Computed values

PBEsol on r²SCAN+rVV10 geometries predicts that a free-standing (001) slab of antipolar orthorhombic (Pbca) Hf0.5Zr0.5O2 with 6 cation layers (indexed on a 10.0 × 5.2 × 5.1 Å cell, Hf and Zr in alternate planes, bare, doped with 1 Si for Hf per 53 Å² cell, dopants in the middle layers) (remark: not checked against measurements) has a Si substitution energy referenced to α-cristobalite (taken up) and monoclinic HfO2 (given off) of 1.856 eV per Si and an absolute difference in vacuum-level step between the doped and undoped films of 0.03 eV.